1. Cd2PI (P3m1): PET-MAD-S 1.6 (machine-learned potential) volume 31.9 Å³ per atom
2. ordered W0.2Mo0.8 (C2/m), (1 0 0) slab, 6.5 Å film: BLYP density of states within about 0.2 eV of the Fermi level 1.055 states/eV per atom
3. ordered Si2Ge0.5Sn0.5C (Cm): PBE volume 17.2 Å³ per atom
4. CdHgZnTe3 (Cm), (0 1 0) slab, 4.6 Å film: HSE06@PBE electron affinity 3.31 eV
5. Hf2P3I3 (Pm), 2D form, 3 layers: PBE+D3(BJ) height between the outermost atoms 24.82 Å
6. NbMo2CN2 (P3m1), neutral H in an interstitial position, 24-atom cell: r2SCAN density of states within about 0.4 eV of the Fermi level 0.320 states/eV per atom
7. zinc-blende CdTe (F-43m), (110) surface, 14.0 Å film: LDA electron affinity 4.09 eV [expt.: CdTe (cubic, F-43m): electron affinity 4.4 eV]
8. ordered CdSe0.25S0.5Te0.25 (Pm): WC mean electron effective mass 0.07 electron masses
9. AgInSSe (R3m), (11-20) slab, 3.8 Å film: PBEsol electron affinity 3.59 eV
10. ordered GaTe0.5Se0.5 (P-3m1), 2D form, 3 layers: PBE+D3(BJ) (remark: doubtful) electron affinity 3.98 eV
11. WSSe (Cm), sheet, 1 layer: PBE+D3(BJ) (remark: doubtful) electron affinity 3.95 eV
12. Si4GeC3 (P-43m), N substituting for C, 1 in 12: SCAN (remark: doubtful: it includes the strain energy of another functional's geometry) substitution energy -1.08 eV
13. Ti4C3N (Pm-3m): PBE lattice constant a 4.309 Å
14. rutile titanium(IV) oxide (P4_2/mnm), (0 0 1) slab, 7.4 Å film: PW91 calculated smallest direct gap 1.550 eV [expt.: bulk TiO2 (rutile, P42/mnm): smallest direct gap 3.2 eV]
15. AgAl3 (R-3m): r2SCAN density of states within about 0.2 eV of the Fermi level 0.335 states/eV per atom
16. C15 yttrium dialuminide: PBEsol density of states within about 0.4 eV of the Fermi level 0.524 states/eV per atom